DFT results

* SiGeO4 (C2, No. 5): MACE-MPA-0 (machine-learned potential) (remark: doubtful: the cell and its end members may not have kept one structure) energy of mixing from SiO2 and GeO2 in the Ibam structure 7.134 meV/atom
* SiGe5O12 (Cm, No. 8): hybrid DFT (HSE06) (remark: doubtful: it includes the strain energy of another functional's geometry) energy of mixing from SiO2 and GeO2 in the Ibam structure 3.498 meV/atom